Simulation summary

Within RPBE//r2SCAN+rVV10, the reaction SiH4(g) + Cl* → H* + SiH3Cl(g) (exchange with a surface group; the two bonds swap partners) at a surface Si atom on Cl-covered Si(001)-2×1 (2.36 nm² cell) (remark: not checked against measurements; includes a rearrangement after desorption) is found to have an overall kinetic barrier for reaction and desorption (largest cumulative climb between any state and a later one) of 2.13 eV. Within r2SCAN meta-GGA, an O atom (bonded to 3 Ga; 2.51 Å from the defect) at an O vacancy (charge +2; the missing O was bonded to 4 Ga; nearest metals Ga at 2.1 Å, Ga at 2.2 Å, Ga at 2.3 Å, Ga at 2.4 Å and Ga at 3.3 Å) in amorphous form of Ga₂O₃ (remark: such values missed their lab check; a learned potential made the glass) is found to have a ¹⁷O C_Q of 5.83 MHz and a η_Q of 0.41. Within ωB97M-V//r2SCAN+rVV10, the reaction Si-O-H* + HfCl4 → Si-O-HfCl3* + HCl (next cycle's ligand exchange; following O-H* + SiCl4 → O-SiCl3* + HCl and then O-SiCl3* + H2O → O-SiCl2(OH)* + HCl and then O-SiCl2(OH)* + H2O → O-SiCl(OH)2* + HCl and then O-SiCl(OH)2* + H2O → O-Si(OH)3* + HCl; the grafted Si is bonded to one O of the surface) on α-cristobalite SiO₂(101) with 4.9 single Si-OH groups per nm² (1.63 nm² simulation cell) (remark: not checked against measurements) is found to have a binding energy before reaction (negative if bound) of -1.60 eV, an energy of reaction between isolated reactants and isolated products of -0.67 eV, an energy of reaction from isolated reactants to adsorbed products, before any product desorbs of -0.97 eV and a desorption energy of the gaseous product of 0.29 eV. Within ωB97M(2)//PBE0-D3(BJ), the gas-phase reaction SiCl3(NEt2) → SiHCl3 + EtN=CHMe (remark: not checked against measurements) is found to have a reaction enthalpy change, ΔH_rxn (298 K) of 150.7 kJ mol⁻¹. MoS₂ (3 layers, stacked AbA BcB CaC) (stacking sequence read from the bottom up, capital letters denote anions) was studied in DFT-LDA (remark: not checked against measurements), where its theoretical bandgap equals 0.94 eV. the Sc-Au-Sn compound Sc₂Au₂Sn (P4/mbm) (relaxed using the r2SCAN functional) was studied in r2SCAN + Boltzmann transport with a constant relaxation time (remark: this method missed its lab check on Hall coefficients for a constant mean free path; so anisotropic that a polycrystal's value can lie far from the mean), where its weak-field ordinary Hall coefficient at 295 K with the magnetic field along the a axis equals -1.25 ×10⁻¹⁰ m³/C, its weak-field ordinary Hall constant at 295 K for a c-axis field (positive if hole-like) equals 3.50 ×10⁻¹⁰ m³/C and its ordinary ⟨R_H⟩ (295 K, B → 0, orientation average) equals 0.331 ×10⁻¹⁰ m³/C. Within B2GP-PLYP-D3(BJ)//ωB97X-D3(BJ), gaseous Mo(O2CH)2 (name: bis(formato)molybdenum) (remark: not checked against measurements) is found to have a vertical ionization potential of 8.63 eV and an IE_ad of 7.95 eV. An O atom (bonded to 1 In and 2 Ga; 3.51 Å from the defect) at an O vacancy (charge 0; the missing O was bonded to 2 In and 2 Zn; nearest metals In at 1.4 Å, Zn at 1.8 Å, In at 2.4 Å, Zn at 2.8 Å and In at 3.8 Å) in amorphous form of InGaZnO₄ was studied in LAK on r2SCAN geometries (remark: such values missed their lab check; a learned potential made the glass), where its ¹⁷O C_Q equals 5.22 MHz.